DFT results

NiPb2TeO6 (space group Fm-3m) was studied in r²SCAN+U, where its effective mass of electrons equals 0.39 m_e.
Within r²SCAN+rVV10, SrPb2P2 (space group R-3m) is found to have an effective mass of electrons of 0.18 m_e.
Within r2SCAN, TlBeF3 (space group Pnma) is found to have an effective mass of electrons of 0.65 m_e.
Within r2SCAN, KCN (space group Cc) is found to have an effective mass of electrons of 0.93 m_e.
Within r²SCAN+rVV10, Y2GeSe4 (space group Fd-3m) is found to have an effective mass of electrons of 0.58 m_e.
Na3AsS3 (space group P213) was studied in r2SCAN, where its effective mass of electrons equals 4.20 m_e.
FrAuPaTe3 (space group Cmcm) was studied in r²SCAN+rVV10, where its effective mass of electrons equals 7.60 m_e.
Within r²SCAN+rVV10, C14H20O4 (space group P-1) is found to have an effective mass of electrons of 9.20 m_e.
Within r²SCAN+rVV10, PaAu2Rb2Te4 (space group C2/m) is found to have an effective mass of electrons of 20.00 m_e.
Rb2Pb2Se2S (space group C2/m) was studied in r²SCAN+rVV10, where its effective mass of electrons equals 0.51 m_e.
Within r²SCAN+rVV10, OsSrCl6 (space group R-3m) is found to have an effective mass of electrons of 5.60 m_e.
Within r2SCAN, K2CdSi (space group Cmcm) is found to have an effective mass of electrons of 0.57 m_e.